DFT results

CuSn2As3 (space group No. 36) was studied in r2SCAN+rVV10, where its magnetic moment equals 0.00 μB/atom.

Within r2SCAN+rVV10, CaBi2S4 (space group No. 166) is found to have a volumetric mass density of 5.48 g/cm^3 and an atomisation energy per atom of 3.78 eV atom⁻¹.

Within r²SCAN, MnRh2Zn (space group Fm-3m) is found to have a largest atom-resolved magnetic moment of 3.74 μB, a saturation magnetisation μ_0M_s of 0.00 T, a magnitude of the spin polarization at the Fermi level of 0.00 % and an E(lowest non-FM order) − E(FM) of -158 meV per magnetic atom.

Within r2SCAN+rVV10, RaSn12Te13 (space group No. 1) is found to have a volumetric mass density of 6.38 g/cm^3, an energy relative to competing phases of 26 meV per atom and an atomisation energy per atom of 3.30 eV atom⁻¹.

Within r²SCAN, the (010) surface of Mn3B (space group Cmcm) is found to have a surface energy σ of 1.93 J/m2.

Within r²SCAN, Mg3HfBe2B26 (space group No. 2) is found to have a modulus of elasticity in shear of 160 GPa and a Young's modulus E of 369 GPa.

Au2SiS3 (space group Cmce) was studied in r2SCAN+rVV10, where its magnetic moment equals 0.00 μB/atom.

Cs3Ga2AlTe6 (space group No. 140) was studied in r2SCAN+rVV10, where its volume equals 36.5 Å^3/atom.

Within r2SCAN+rVV10, with faces that a learned potential relaxed and DFT didn't, HfSnS3 (space group No. 62) is found to have a 5 nm particle formation energy from slabs optimized with a machine learning potential rather than DFT of -1.230 eV atom⁻¹.

Within r²SCAN, LuAgSe2 (space group Pnma) is found to have a calculated min. direct gap of 2.14 eV.

LiGaO2 (space group No. 62) was studied in a fit to the RPA's screening (on r2SCAN's bands), where its inverse screening length equals 1.49 Å⁻¹.

Ti2Pd10AgAu5In2 (space group C2/m) was studied in r²SCAN, where its bulk modulus B equals 163 GPa.

The (101) surface of ScCoSi (space group Pnma) was studied in RPBE, where its RPBE-calculated carbon adsorption energy ΔE_C* equals 2.02 eV.

Within r²SCAN, Pd5Te (space group P-62m) is found to have a volumetric mass density of 11.45 g/cm^3, an energy relative to competing phases of 15 meV per atom, an atomisation energy per atom of 3.99 eV atom⁻¹ and a N(E_F) of 0.65 per eV per atom.

Within r²SCAN, a (10-1)-oriented surface of monoclinic Pt3Si is found to have a surface energy σ of 1.58 J/m2.

Within HSE06, TlYO2 (space group No. 166) is found to have a calculated min. direct gap of 2.42 eV and a calculated SOC-corrected band gap of 2.15 eV.

V2O5·H2O (space group No. 1) was studied in r2SCAN+D4, where its magnetic moment equals 0.00 μB/atom.

La2Pd6B (space group No. 166) was studied in r²SCAN, where its bulk modulus B equals 125 GPa.

The (111) surface of CuBe3 (space group P-4m2) was studied in r²SCAN, where its electron work function equals 4.54 eV.

Within r²SCAN, Li2GaAlSi4As8 (space group P-4) is found to have a bulk modulus B of 65 GPa.

Within HSE06, SrSO4 (space group No. 63) is found to have a calculated energy band gap of 7.68 eV.

The (001) surface of Ga2CrS4 (space group C2/m) was studied in r2SCAN+rVV10, where its IP equals 4.00 eV.

Within r2SCAN+rVV10, SnGeAs (space group No. 166) is found to have a modulus of elasticity in shear of 31 GPa and a Young's modulus E of 78 GPa.

Within PBEsol, a (211)-oriented surface of cubic inverse perovskite Ca3SiO is found to have a surface energy σ of 1.04 J/m2.